DFT results

* cubic Ba2SnTiO6 (Fm-3m), -2% uniaxial strain parallel to [001]: MACE-MPA-0 (machine-learned potential) E(ε) − E(0) 3.892 meV per atom, uniaxial tensile stress (negative in compression) -4.659 GPa
* Be4MnZn (F-43m): PBE volume 9.5 Å³ per atom
* rhombohedral MgMn4S6 (R-3): PBEsol magnetization M 0.04 μB/atom
* monoclinic Co4HfZrSi4 (C2/m), biaxial ε∥ = -0.75%, (100) plane: PBE cell length a 10.37 Å, cell length b 3.708 Å, lattice parameter c 7.413 Å, mass per unit volume 7.705 g/cm3, mean nearest-neighbor separation 2.359 Å, minimum first-shell coordination distance d_min of Zr 2.871 Å